formula & space group & method & result \\
\hline
hafnium titanium oxide HfTi2O & Cmmm, no. 65 & BEEF-vdW & density of states within about 0.2 eV of the Fermi level 0.513 states/eV per atom; mean Fermi velocity 3.381 10⁵ m/s \\
Ti-Ag-Al compound Ti5AgAl4 & P4/mmm, no. 123 & DFT (PBEsol) & volume 15.9 Å³/atom \\